Calculated properties

formula, case, theory, remark, highest occupied energy level in the top half of the slab with respect to vacuum [eV], "lowest unoccupied state in the upper half of the slab, referenced to the vacuum level [eV]"
"4H-SiC(0001) with 1 ML of OH atop Si, after OH-to-Cl exchange at 3.1 sites per nm²", lateral cell area of 0.98 nm², HSE06//r2SCAN+rVV10, on the hexagonally stacked one of this polytype's two terraces; r2SCAN+rVV10 missed its lab check on level shifts; the starting surface has a lower form, -6.66, -3.31